First-principles data

According to hybrid DFT (HSE06), Ge on N's site in wurtzite AlN (P63mc) (in its lowest form at each charge) (remark: not checked against measurements) has a lowest principal value of the elastic dipole (positive if it expands the crystal) (charge -1, Fermi level at the valence band top) of 19.0 eV, a middle principal value of the elastic dipole (positive if it expands the crystal) (charge -1, Fermi level at the valence band top) of 31.1 eV and a highest principal value of the elastic dipole (positive if it expands the crystal) (charge -1, Fermi level at the valence band top) of 31.1 eV.
At the DFT (r2SCAN) level, a Hf-for-Ti substitution in C54 titanium disilicide (remark: not checked against measurements) shows a lowest principal value of the elastic dipole (positive if it expands the crystal) of 5.0 eV, a middle principal value of the elastic dipole (positive if it expands the crystal) of 6.5 eV and a highest principal value of the elastic dipole (positive if it expands the crystal) of 6.8 eV.
At the DD-r2SCAN level, an O-for-As substitution in zinc-blende aluminum arsenide (most stable geometry for each charge state) (remark: not checked against measurements) shows a lowest principal value of the elastic dipole (positive if it expands the crystal) (charge 0) of -15.3 eV, a middle principal value of the elastic dipole (positive if it expands the crystal) (charge 0) of -15.3 eV and a highest principal value of the elastic dipole (positive if it expands the crystal) (charge 0) of -1.2 eV.
According to hybrid DFT (HSE06), a F interstitial adjacent to a B-for-Ga substitution in hexagonal gallium nitride (most stable geometry for each charge state) (remark: not checked against measurements) has a lowest principal value of the elastic dipole (positive if it expands the crystal) (charge -1, Fermi level at the valence band top) of -7.5 eV, a middle principal value of the elastic dipole (positive if it expands the crystal) (charge -1, Fermi level at the valence band top) of -7.5 eV and a highest principal value of the elastic dipole (positive if it expands the crystal) (charge -1, Fermi level at the valence band top) of 23.1 eV.
According to hybrid DFT (HSE06), a H interstitial in low quartz (silica) (most stable geometry for each charge state) (remark: not checked against measurements) has a lowest principal value of the elastic dipole (positive if it expands the crystal) (charge -1, Fermi level at the valence band top) of -3.0 eV, a middle principal value of the elastic dipole (positive if it expands the crystal) (charge -1, Fermi level at the valence band top) of 5.9 eV and a highest principal value of the elastic dipole (positive if it expands the crystal) (charge -1, Fermi level at the valence band top) of 8.7 eV.
At the hybrid DFT (HSE06) level, a B interstitial in cubic diamond (carbon) (most stable geometry for each charge state) (remark: a doubtful state) shows a lowest principal value of the elastic dipole (positive if it expands the crystal) (charge 0) of 13.9 eV, a middle principal value of the elastic dipole (positive if it expands the crystal) (charge 0) of 21.7 eV and a highest principal value of the elastic dipole (positive if it expands the crystal) (charge 0) of 63.6 eV.
At the hybrid DFT (HSE06) level, Hf on In's site next to Li on Zn's site in InGaZnO4 (P2/m) (with its cations ordered, in its lowest form at each charge) (remark: the supercell may bias an open shell's anisotropy; not checked against measurements) shows a lowest principal value of the elastic dipole (positive if it expands the crystal) (charge +1, Fermi level at the valence band top) of -2.8 eV, a middle principal value of the elastic dipole (positive if it expands the crystal) (charge +1, Fermi level at the valence band top) of -0.8 eV and a highest principal value of the elastic dipole (positive if it expands the crystal) (charge +1, Fermi level at the valence band top) of 0.2 eV.
According to RPBE, Sn on Mo's site in α-MoSi2 (I4/mmm) (remark: not checked against measurements) has a lowest principal value of the elastic dipole (positive if it expands the crystal) of 10.5 eV, a middle principal value of the elastic dipole (positive if it expands the crystal) of 19.8 eV and a highest principal value of the elastic dipole (positive if it expands the crystal) of 19.8 eV.
At the hybrid DFT (HSE06) level, Ag on Sn's site in rutile SnO2 (P42/mnm) (in its lowest form at each charge) (remark: the supercell may bias an open shell's anisotropy; not checked against measurements) shows a lowest principal value of the elastic dipole (positive if it expands the crystal) (charge -1, Fermi level at the valence band top) of 3.6 eV, a middle principal value of the elastic dipole (positive if it expands the crystal) (charge -1, Fermi level at the valence band top) of 5.6 eV and a highest principal value of the elastic dipole (positive if it expands the crystal) (charge -1, Fermi level at the valence band top) of 5.8 eV.
At the DFT (r2SCAN) level, Mn on Si's site in beta-Si3N4 (P63/m) (in its lowest form at each charge) (remark: the supercell may bias an open shell's anisotropy; not checked against measurements) shows a lowest principal value of the elastic dipole (positive if it expands the crystal) (charge 0) of 3.2 eV, a middle principal value of the elastic dipole (positive if it expands the crystal) (charge 0) of 4.8 eV and a highest principal value of the elastic dipole (positive if it expands the crystal) (charge 0) of 13.7 eV.
At the DFT (r2SCAN) level, a carbon divacancy in 3C-silicon carbide (most stable geometry for each charge state) (remark: not checked against measurements) shows a lowest principal value of the elastic dipole (positive if it expands the crystal) (charge +1, Fermi level at the valence band top) of -24.6 eV, a middle principal value of the elastic dipole (positive if it expands the crystal) (charge +1, Fermi level at the valence band top) of -1.4 eV and a highest principal value of the elastic dipole (positive if it expands the crystal) (charge +1, Fermi level at the valence band top) of 15.0 eV.
According to DD-r2SCAN, interstitial P in zinc-blende GaP (F-43m) (in its lowest form at each charge) (remark: not checked against measurements) has a lowest principal value of the elastic dipole (positive if it expands the crystal) (charge +1, Fermi level at the valence band top) of 7.1 eV, a middle principal value of the elastic dipole (positive if it expands the crystal) (charge +1, Fermi level at the valence band top) of 10.8 eV and a highest principal value of the elastic dipole (positive if it expands the crystal) (charge +1, Fermi level at the valence band top) of 22.2 eV.
At the DFT-PBEsol level, a Fe interstitial in baddeleyite-type hafnia (in the most stable geometry along its diffusion pathway) (remark: the supercell may bias an open shell's anisotropy; not checked against measurements) shows a lowest principal value of the elastic dipole (positive if it expands the crystal) (charge 0) of 1.2 eV, a middle principal value of the elastic dipole (positive if it expands the crystal) (charge 0) of 6.3 eV and a highest principal value of the elastic dipole (positive if it expands the crystal) (charge 0) of 13.1 eV.
At the DD-r2SCAN level, Mg on Ga's site next to interstitial H in β-Ga2O3 (C2/m) (in its lowest form at each charge) (remark: not checked against measurements) shows a lowest principal value of the elastic dipole (positive if it expands the crystal) (charge 0) of 1.3 eV, a middle principal value of the elastic dipole (positive if it expands the crystal) (charge 0) of 5.6 eV and a highest principal value of the elastic dipole (positive if it expands the crystal) (charge 0) of 8.2 eV.
According to DD-r2SCAN, a vacancy on the Ga sublattice adjacent to an O-for-As substitution in ZB gallium arsenide (most stable geometry for each charge state) has a lowest principal value of the elastic dipole (positive if it expands the crystal) (charge -1, Fermi level at the valence band top) of -20.6 eV, a middle principal value of the elastic dipole (positive if it expands the crystal) (charge -1, Fermi level at the valence band top) of -15.3 eV and a highest principal value of the elastic dipole (positive if it expands the crystal) (charge -1, Fermi level at the valence band top) of -5.5 eV.
At the DFT-PBEsol level, a vacancy on the In sublattice adjacent to a La-for-In substitution in cubic indium(III) oxide (in the most stable geometry along its diffusion pathway) (remark: a rival form or path lies close; not checked against measurements) shows a lowest principal value of the elastic dipole (positive if it expands the crystal) (charge -3, Fermi level at the valence band top) of 13.3 eV, a middle principal value of the elastic dipole (positive if it expands the crystal) (charge -3, Fermi level at the valence band top) of 20.0 eV and a highest principal value of the elastic dipole (positive if it expands the crystal) (charge -3, Fermi level at the valence band top) of 21.9 eV.
According to hybrid DFT (HSE06), a vacancy on the N sublattice adjacent to a P-for-N substitution in cubic boron nitride (in the most stable geometry along its diffusion pathway) (remark: not checked against measurements) has a lowest principal value of the elastic dipole (positive if it expands the crystal) (charge +1, Fermi level at the valence band top) of 10.0 eV, a middle principal value of the elastic dipole (positive if it expands the crystal) (charge +1, Fermi level at the valence band top) of 28.3 eV and a highest principal value of the elastic dipole (positive if it expands the crystal) (charge +1, Fermi level at the valence band top) of 30.2 eV.
At the DFT (r2SCAN) level, a H interstitial adjacent to a F-for-O substitution in HZO (Pc, monoclinic) (atomically ordered alloy, global-minimum geometry for each charge state q) (remark: not checked against measurements) shows a lowest principal value of the elastic dipole (positive if it expands the crystal) (charge -2, Fermi level at the valence band top) of 0.0 eV, a middle principal value of the elastic dipole (positive if it expands the crystal) (charge -2, Fermi level at the valence band top) of 9.9 eV and a highest principal value of the elastic dipole (positive if it expands the crystal) (charge -2, Fermi level at the valence band top) of 18.9 eV.
At the DFT (r2SCAN) level, a C interstitial adjacent to a substitutional B impurity in diamond cubic silicon (Fd-3m, cubic) (most stable geometry for each charge state) shows a lowest principal value of the elastic dipole (positive if it expands the crystal) (charge 0) of -7.9 eV, a middle principal value of the elastic dipole (positive if it expands the crystal) (charge 0) of -3.3 eV and a highest principal value of the elastic dipole (positive if it expands the crystal) (charge 0) of 7.3 eV.
According to DFT-PBEsol, a K interstitial in wurtzite zinc oxide (in the most stable geometry along its diffusion pathway) (remark: a rival form or path lies close; not checked against measurements) has a lowest principal value of the elastic dipole (positive if it expands the crystal) (charge +1, Fermi level at the valence band top) of 15.5 eV, a middle principal value of the elastic dipole (positive if it expands the crystal) (charge +1, Fermi level at the valence band top) of 17.0 eV and a highest principal value of the elastic dipole (positive if it expands the crystal) (charge +1, Fermi level at the valence band top) of 23.1 eV.
At the DD-r2SCAN level, a native O interstitial adjacent to a Cl-for-O substitution in sapphire (aluminum oxide) (most stable geometry for each charge state) (remark: not checked against measurements) shows a lowest principal value of the elastic dipole (positive if it expands the crystal) (charge +1, Fermi level at the valence band top) of 23.4 eV, a middle principal value of the elastic dipole (positive if it expands the crystal) (charge +1, Fermi level at the valence band top) of 39.6 eV and a highest principal value of the elastic dipole (positive if it expands the crystal) (charge +1, Fermi level at the valence band top) of 45.3 eV.
According to DFT (r2SCAN), a native O interstitial adjacent to a Cl-for-O substitution in monoclinic zirconium dioxide (P21/c, monoclinic) (most stable geometry for each charge state) (remark: not checked against measurements) has a lowest principal value of the elastic dipole (positive if it expands the crystal) (charge +1, Fermi level at the valence band top) of 1.9 eV, a middle principal value of the elastic dipole (positive if it expands the crystal) (charge +1, Fermi level at the valence band top) of 7.7 eV and a highest principal value of the elastic dipole (positive if it expands the crystal) (charge +1, Fermi level at the valence band top) of 21.8 eV.
According to DFT (r2SCAN), an oxygen–lanthanum divacancy in hexagonal lanthana (P-3m1, trigonal) (most stable geometry for each charge state) (remark: not checked against measurements) has a lowest principal value of the elastic dipole (positive if it expands the crystal) (charge -1, Fermi level at the valence band top) of 4.3 eV, a middle principal value of the elastic dipole (positive if it expands the crystal) (charge -1, Fermi level at the valence band top) of 5.5 eV and a highest principal value of the elastic dipole (positive if it expands the crystal) (charge -1, Fermi level at the valence band top) of 6.6 eV.
According to RPBE, Pd on Co's site in hcp Co (P63/mmc) (remark: this method missed its lab check) has a lowest principal value of the elastic dipole (positive if it expands the crystal) of 6.1 eV, a middle principal value of the elastic dipole (positive if it expands the crystal) of 6.9 eV and a highest principal value of the elastic dipole (positive if it expands the crystal) of 6.9 eV.
At the DFT-PBEsol level, B on N's site in theta-TaN (P-6m2) (remark: not checked against measurements) shows a lowest principal value of the elastic dipole (positive if it expands the crystal) of 5.0 eV, a middle principal value of the elastic dipole (positive if it expands the crystal) of 8.5 eV and a highest principal value of the elastic dipole (positive if it expands the crystal) of 8.5 eV.
At the hybrid DFT (HSE06) level, a Cl interstitial in sinoite (disilicon dinitride oxide) (in the most stable geometry along its diffusion pathway) (remark: not checked against measurements) shows a lowest principal value of the elastic dipole (positive if it expands the crystal) (charge -1, Fermi level at the valence band top) of 10.8 eV, a middle principal value of the elastic dipole (positive if it expands the crystal) (charge -1, Fermi level at the valence band top) of 14.1 eV and a highest principal value of the elastic dipole (positive if it expands the crystal) (charge -1, Fermi level at the valence band top) of 14.7 eV.
At the DFT-PBEsol level, a substitutional Mg impurity in alpha-titanium (remark: this method missed its lab check) shows a lowest principal value of the elastic dipole (positive if it expands the crystal) of 1.8 eV, a middle principal value of the elastic dipole (positive if it expands the crystal) of 1.8 eV and a highest principal value of the elastic dipole (positive if it expands the crystal) of 2.7 eV.
At the hybrid DFT (HSE06) level, interstitial Ta in zinc-blende SiGe (F-43m) (an ordered alloy, in the lowest form on its migration path) (remark: not checked against measurements) shows a lowest principal value of the elastic dipole (positive if it expands the crystal) (charge +1, Fermi level at the valence band top) of 5.8 eV, a middle principal value of the elastic dipole (positive if it expands the crystal) (charge +1, Fermi level at the valence band top) of 6.1 eV and a highest principal value of the elastic dipole (positive if it expands the crystal) (charge +1, Fermi level at the valence band top) of 6.1 eV.
At the DD-r2SCAN level, a vacancy of Al next to a vacancy of O in rhombohedral LaAlO3 (R-3c) (in its lowest form at each charge) (remark: rough, as the host's stress is far from linear; the supercell may bias an open shell's anisotropy; not checked against measurements) shows a lowest principal value of the elastic dipole (positive if it expands the crystal) (charge -2, Fermi level at the valence band top) of 1.3 eV, a middle principal value of the elastic dipole (positive if it expands the crystal) (charge -2, Fermi level at the valence band top) of 8.7 eV and a highest principal value of the elastic dipole (positive if it expands the crystal) (charge -2, Fermi level at the valence band top) of 8.9 eV.